| formula | space group | system | method | remark | result |
|---|---|---|---|---|---|
| Nb2WMo2 | R-3m | -1% biaxial strain in the (0001) plane | LAK | - | D(E) averaged from about 0.2 eV below to about 0.2 eV above EF 0.478 states/eV per atom |
| TiNbCu₂ | Pmm2 | under 4 GPa | DFT (r2SCAN) | - | D(E) averaged from about 0.2 eV below to about 0.2 eV above EF 0.661 states/eV per atom; mean Fermi speed 4.052 10⁵ m/s |
| Zr₃P₂S₃ | P6̄2m | -1.5% axial strain along [0001] at fixed cross-section | DFT (PBEsol) | - | D(E) averaged from about 0.2 eV below to about 0.2 eV above EF 0.190 states/eV per atom; strain energy 2.292 meV atom⁻¹; uniaxial tensile stress (negative in compression) -2.262 GPa |
| LaBiFe₂O₆ | R32 | under 2.5 GPa | RPBE | - | D(E) averaged from about 0.2 eV below to about 0.2 eV above EF 0.499 states/eV per atom; spin polarization near the Fermi level -60.11 %; maximum site-projected spin moment 2.793 μ_B |
| Ta₂Ti₂CN₃ | Cm | - | DFT (LDA) | - | D(E) averaged from about 0.2 eV below to about 0.2 eV above EF 0.489 states/eV per atom |
| Zr₃Cu | Pm3̄m | -1.5% uniaxial strain parallel to [111] | DFT (PBE) | - | D(E) averaged from about 0.2 eV below to about 0.2 eV above EF 1.251 states/eV per atom; mean Fermi speed 2.862 10⁵ m/s |
| MgW | Cmmm | (001) biaxial strain, ε = +1.5% | DFT (LDA) | - | D(E) averaged from about 0.2 eV below to about 0.2 eV above EF 0.545 states/eV per atom; mean Fermi speed 4.966 10⁵ m/s; strain energy 8.926 meV atom⁻¹; average in-plane stress (tensile positive) 5.836 GPa |
| ordered PtIn₁.₅Ga₀.₅ | P4̄m2 | - | DFT (PBEsol) | - | D(E) averaged from about 0.2 eV below to about 0.2 eV above EF 0.390 states/eV per atom |
| W₂TiGeSi₅ | I4mm | under biaxial strain of +3% in the (001) plane, other dimensions fixed | DFT (LDA) | - | D(E) averaged from about 0.2 eV below to about 0.2 eV above EF 0.261 states/eV per atom |
| Mg₂ScTa | Pmm2 | under biaxial strain of +2.4% in the (001) plane, other dimensions fixed | DFT (r2SCAN) | - | D(E) averaged from about 0.2 eV below to about 0.2 eV above EF 0.923 states/eV per atom |
| α-AuO₂F₆ | - | (001) biaxial strain, ε = +1.5% | PBEsol+D3(BJ) | doubtful: the average over energy may be far from the value at the Fermi level itself, and can even change the other way | D(E) averaged from about 0.2 eV below to about 0.2 eV above EF 0.915 states/eV per atom |
| MgNiZn | Imma | -0.75% uniaxial strain parallel to [100] | DFT (PBE) | - | D(E) averaged from about 0.2 eV below to about 0.2 eV above EF 0.435 states/eV per atom |